First-principles data

optB88-vdW//rev-vdW-DF2 run on CH2CHCH2 on MnP-type RhSi(011) (axes b < a < c), Si termination, precovered with 10.1 Si per nm², 1.58 nm² surface supercell (remark: the same calculation in rev-vdW-DF2 missed its lab check on clean surfaces; the surface itself rearranges; an adsorbed state may be short-lived; the search may have missed a lower arrangement of the layer) finished: energy of formation from CH4(g) and H2(g) = 1.91 eV, change in E_ads with respect to the pristine surface (positive = less strongly bound) = -0.20 eV